Calculated properties

1. CsPbBr3 in R-3c, +1.5% biaxial strain in the (0001) plane: evGW0@r2SCAN computed smallest valence-to-conduction band gap at the same k-point 3.349 eV